DFT results

r2SCAN+rVV10 gives Y<sub>2</sub>PdTe in Cmcm, no. 63 an unscreened Drude plasma frequency ħω_p of 2.76 eV, an unscreened plasma energy (minimum over polarisation directions) of 1.65 eV, a lowest plasmon energy of 14.03 eV, a solar energy absorption of an opaque layer of 56 %, a luminous transmittance T<sub>lum</sub> for a 10 nm thin film of 45 % and a spectral extent of optical hyperbolicity of 0.00 eV.
DFT-r2SCAN gives MgNb3Se6 in P6322 an unscreened Drude plasma frequency ħω_p of 2.28 eV, an unscreened plasma energy (minimum over polarisation directions) of 1.55 eV, a lowest plasmon energy of 0.72 eV, a width Δ(ħω) of the transparency band above the plasmon of 0.88 eV, a solar energy absorption of an opaque layer of 67 % and a luminous transmittance T<sub>lum</sub> for a 10 nm thin film of 37 %.